Compound & System & Method & Remark & IR intensity per cell summed over both in-plane directions [km/mol] \\
\hline
hydroxylated α-cristobalite SiO$_2$(101) (single silanols, 4.9 OH/nm²) & band of the O-H stretch of weakly hydrogen-bonded OH bonded to Si (the lower in wavenumber of 2 such; 2 modes per cell) at the reacting site before the step O-H* + HfCp2Me2 → O-Hf(C5H5)2Me* + CH4, 1.6 nm² cell & GGA-PBEsol & not checked against measurements; rough, from few k-points & 1100 \\